Calculated properties

* tetragonal Mo$_2$AlRh intermetallic (space group I4/mmm): r2SCAN heat of formation -0.34 eV/atom
* orthorhombic HfVTi$_2$N$_4$ (hafnium vanadium titanium nitride) (space group Pmmm): PET-MAD-S 1.6 (machine-learned potential) lowest q = 0 optical phonon frequency ν$_{opt}$ (minus sign if imaginary) -157.4 cm-1